Formula  Case  Theory  Largest Br-In-O angle [degrees]
gaseous InBr3(thf)  name: tribromo(tetrahydrofuran)indium  ωB97X-D3(BJ)  100